Simulation summary

## CsVMo₂O₈ in P3̄m1, #164
WC results
remark: doubtful: it includes the strain energy of another functional's geometry
formation energy from the elements: -2.2 eV atom⁻¹

## Pd₄GeSi₃ in Pm, #6
DFT-PBEsol results
formation energy from the elements: -0.6 eV atom⁻¹

## InAgSi₂O₆ in I4̄2m, #121
DFT-r2SCAN results
formation energy from the elements: -1.9 eV atom⁻¹

## WS3 in P-421m
PBE+D3(BJ) results
formation energy from the elements: -0.2 eV atom⁻¹

## PdCdP₄ in Pc, #7
DFT-PBEsol results
formation energy from the elements: -0.2 eV atom⁻¹

## WMoIrAg in Pmm2, #25
PET-OMat-S (machine-learned potential) results
formation energy from the elements: 0.2 eV atom⁻¹

## CoAgAl₂ in P4/mmm, #123
DFT-PBE results
remark: not the ground state
formation energy from the elements: -0.2 eV atom⁻¹

## KSrIn₃P₄ in P4̄3m, #215
DFT-PBE results
formation energy from the elements: -0.1 eV atom⁻¹

## SnTiSi2O8 in Cmmm
DFT-r2SCAN results
formation energy from the elements: -2.6 eV atom⁻¹

## SnGeSSe₃ in P3m1, #156
r2SCAN+D3(BJ) results
formation energy from the elements: -0.3 eV atom⁻¹

## Na₄Au₃ in Cmmm, #65
revPBE results
remark: doubtful: it includes the strain energy of another functional's geometry
formation energy from the elements: -0.2 eV atom⁻¹

## Mn₂CoNi₂ in I4mm, #107
DFT-PBEsol results
remark: doubtful
formation energy from the elements: 0.0 eV atom⁻¹

## H2PbRu2As2O10 in C2/m
DFT-PBE results
remark: not the ground state
formation energy from the elements: -1.0 eV atom⁻¹

## CaRuO3 in Imma
MACE-MPA-0 (machine-learned potential) results
formation energy from the elements: -1.9 eV atom⁻¹

## Zn₇S₄Se₃ in R3m, #160, R3m chemical order, 29% hetero-pairs
PET-MAD-S 1.6 (machine-learned potential) results
formation energy from the elements: -0.9 eV atom⁻¹

## ZrNb3Mo2C3 in P3m1
PET-OMat-S (machine-learned potential) results
formation energy from the elements: -0.4 eV atom⁻¹

## Mg₄CdO₅ in I4/m, #87
PBE+D3(BJ) results
remark: doubtful: it includes the strain energy of another functional's geometry
formation energy from the elements: -2.4 eV atom⁻¹

## Cs₂AuCuO₂ in C2/m, #12
DFT-r2SCAN results
formation energy from the elements: -1.0 eV atom⁻¹

## Sn₂CS in P6₃/mmc, #194
rSCAN results
remark: doubtful: it includes the strain energy of another functional's geometry
formation energy from the elements: 0.5 eV atom⁻¹

## TiRu₂NbO₈ in Cmmm, #65
DFT-r2SCAN results
formation energy from the elements: -2.1 eV atom⁻¹

## ZrSn₃O₈ in P3m1, #156
MACE-MPA-0 (machine-learned potential) results
formation energy from the elements: -1.9 eV atom⁻¹

## Ga4Se3S in P3m1
PBEsol+D3 results
formation energy from the elements: -0.6 eV atom⁻¹

## Cd5S2Se2Te in Imm2
DFT (LDA) results
formation energy from the elements: -0.5 eV atom⁻¹

## TiMoS₄ in P6̄m2, #187
optB88-vdW results
formation energy from the elements: -1.4 eV atom⁻¹